DFT results

We ran r²SCAN on HSE06 geometries on a nearest-neighbor V_C–Al_C pair in cubic C (carbon) (space group Fd-3m, No. 227) (charge -1, spin 1, about D3d symmetry, nucleus: C with 4 C at 1.53 to 1.55 Å, 2.45 Å from the atom with the most spin, mean of 12 alike) (remark: in a test radical the isotropic part was over 25% off the all-electron value) and found that its carbon-13 contact hyperfine coupling is 5.58 MHz and its ¹³C anisotropic hyperfine parameter b (A∥ = a + 2b) is 1.36 MHz.